Computed values

When NiTe (nickel monotelluride) in R-3m, rhombohedral (r²SCAN geometry) is calculated with LAK (remark: without dispersion, so weakly bound layers or chains may lie too far apart), the product ρλ of resistivity and mean free path (constant mean free path, along a) is 10.1 ×10⁻¹⁶ Ω m², the product ρλ of resistivity and mean free path (constant mean free path, along c) is 17.0 ×10⁻¹⁶ Ω m² and the product ρλ of resistivity and mean free path (constant mean free path, from the conductivity's mean over directions) is 11.7 ×10⁻¹⁶ Ω m².
When Sn-site W in rutile tin(IV) oxide in P42/mnm, tetragonal (net charge +2 e) is calculated with DFT (PBEsol), the on-site force constant of W (softest direction) is 27.4 eV/Å², the on-site force constant of W (intermediate direction) is 31.4 eV/Å² and the on-site force constant of W (stiffest direction) is 42.4 eV/Å².
When Si-Si bond scission (Si cluster model: Si(SiH3)F2-SiH3, etchant: aqueous HO2⁻, O-O bond unbroken) (1 M etchant, 3 more waters treated explicitly, associative channel) is calculated with ωB97M-V/SMD//B3LYP-D4 (remark: this method missed its lab check), the electronic energy of the reactant complex relative to the separated reactants is -42.8 kJ/mol, the electronic energy of the intermediate relative to the separated reactants (adduct) is -113.9 kJ/mol, the electronic energy of the second transition state relative to the separated reactants (Si-O forms, Si-Si breaks and H transfer) is -37.3 kJ/mol and the electronic energy of the product complex relative to the separated reactants is -218.3 kJ/mol.
We ran ωB97M-V/SMD//B3LYP-D4 on Si–N bond cleavage in Si(OH)3-NHSiH3 (a silicon nitride cluster model) by OH⁻ with N(CH3)4⁺ in aqueous solution (3 additional explicit water molecules, 1 M preassociated etchant, associative pathway) (remark: this method missed its lab check; the change with temperature is unreliable; ωB97M-V's Si-N barriers are far below those from measured etch rates) and found that its Gibbs energy barrier at 80 °C (largest rise from the reactants or any minimum reached first) is 61.7 kJ/mol and its log10 of the Eyring rate per bond in s⁻¹ (80 °C, 1 mol/L of preassociated etchant) is 3.7.
When a Ga dangling bond (backed by three N) with added H near the interface of Al2O3 on Al0.25Ga0.75N(0001) (interface 1 (Al2O3 on Ga-polar Al0.25Ga0.75N(0001)), 0.8 Å into the Al0.25Ga0.75N) is calculated with TASK (remark: one site in one model; a metastable level in HSE06; a lower structure may be missing; the passivant doesn't stay bonded at the defect; the defect moves or rebonds away from this site; the same calculation in HSE06 missed its lab check), the transition level above valence band of Al0.25Ga0.75N (+2/+1) is 1.85 eV.
We ran r2SCAN ΔSCF on r2SCAN+rVV10 geometries on an O atom (bonded to C, and to Mo of the surface) of intact adsorbed Mo(CO)6 on clean Mo(110) (at a coverage of 0.89/nm²) (remark: not checked against measurements; partly dissociated, with a bond stretched by over 18%) and found that its core-level O 1s binding-energy shift (relative to O bonded to C in gaseous hexacarbonylmolybdenum, after adding the adsorbate-free surface's work function) is -4.12 eV, its initial-state part of the O 1s shift (relative to O bonded to C in gaseous hexacarbonylmolybdenum, after adding the adsorbate-free surface's work function) is -1.13 eV and its final-state (screening) part of the O 1s shift (relative to O bonded to C in gaseous hexacarbonylmolybdenum, after adding the adsorbate-free surface's work function) is -2.99 eV.
We ran HSE06 hybrid DFT on Si-site Ag in zinc-blende SiGe in F-43m, cubic (ordered alloy, lowest-energy configuration for each charge state) (remark: the spin is unsure; not checked against measurements) and found that its transition level above valence band (0/-1) is 0.50 eV, its pressure coefficient of the transition level's height above the valence band (0/-1) is -2 meV/GPa and its pressure coefficient of the transition level's depth below the conduction band (0/-1) is -16 meV/GPa.
When the reaction in water with reactants H3PO4 and Si(OH)(SiH3)3 and products Si(OH)(SiH3)2(OP(O)(OH)2) and SiH4 (non-ionized species at 1 mol·L⁻¹ in pure water, solvent not modeled explicitly) is calculated with r2SCAN-D4/SMD//B3LYP-D4 (remark: checked against only a few measurements), the Gibbs energy of reaction at 25 °C is -85.7 kJ/mol.
When O at an interstitial site in hexagonal gallium mononitride (lowest-energy configuration for each charge state) is calculated with r2SCAN meta-GGA (remark: not checked against measurements), the relaxation volume (charge 0) is 10.6 Å³, the slope of the formation energy with tensile biaxial strain in the (001) plane (charge 0) is -108 meV/%, the slope of the formation energy with tensile strain under uniaxial stress along [100] (charge 0, minimum over orientations) is -55 meV/% and the slope of the formation energy with tensile strain under uniaxial stress along [100] (charge 0, maximum over orientations) is 0 meV/%.
We ran r2SCAN meta-GGA on non-polar orthorhombic (Pbcn) Hf0.5Zr0.5O2 with Ta on 3.12% of the cation sites and N on 1.56% of the anion sites (stress-free, one quasi-random Zr16Hf15TaO63N cell) (remark: not checked against measurements) and found that its calculated band gap (counting any defect levels) is 4.25 eV.
We ran optB88-vdW//rev-vdW-DF2 on H2O(ads) on Cu(111) (remark: the same calculation in rev-vdW-DF2 missed its lab check) and found that its adsorption energy (negative if bound) is -0.32 eV.
We ran PBE0-D3(BJ)//ωB97X-D3(BJ) on the pre-reaction adduct of CH3C(O)OH with the OSiH2OSiH2OSiH2OSiH2 ring en route to CH3C(O)OSiH2OSiH2OSiH2OSiH2OH in the gas phase (singlet; second reactant: a molecular model of a siloxane ring of four Si; surface modeled: silica) (remark: not checked against measurements) and found that its enthalpy at 298 K relative to the separated reactants is -32.5 kJ/mol.
We ran r2SCAN meta-GGA on an O atom (bonded to 3 In and 1 Zn; 3.16 Å from the defect) at interstitial H (charge +1; as a hydroxyl; nearest metals Ga at 2.4 Å, In at 2.6 Å, In at 2.7 Å, In at 3.0 Å and Ga at 3.3 Å) in amorphous oxide with a metal composition of In:Ga:Zn = 2:2:1 (remark: not checked against measurements; a learned potential made the glass; includes a lasting rearrangement of the glass; without the cell's charged background, about 0.2 eV higher per unit of positive charge; with the core hole its sign may differ) and found that its initial-state O 1s binding-energy shift (relative to its element's mean in the defect-free film) is 0.18 eV and its initial-state O 1s binding-energy shift (relative to the same atom without the defect) is 0.02 eV.
When the gas-phase dissociative electron attachment e⁻ + Al(C5Me5) → Al⁻ + C5Me5 is calculated with B2GP-PLYP-D3(BJ)//ωB97X-D3(BJ) (remark: not checked against measurements), the thermochemical threshold energy at 0 K is 3.55 eV.
When the gas-phase dissociation SiCpH2⁺ → SiH2⁺ + Cp is calculated with ωB97M-V//ωB97X-D3(BJ) (remark: not checked against measurements), the dissociation energy at 0 K is 4.95 eV.
We ran LDA on r2SCAN geometries on the growth-type intrinsic stacking fault (I1) on (0001) in ZnO (zinc monoxide) in P63mc, hexagonal (free-electron density of 2×10²⁰ /cm³) (remark: not checked against measurements) and found that its fault energy is 24.5 mJ/m².